DFT results

* monoclinic Ag6Cu3Al2In [C2/m, #12]: DFT (PBEsol) formation energy per atom -0.03 eV atom⁻¹
* orthorhombic Yb2CoNi3Si4 [C222, #21]: TM (remark: doubtful: it includes the strain energy of another functional's geometry) formation energy per atom -0.77 eV atom⁻¹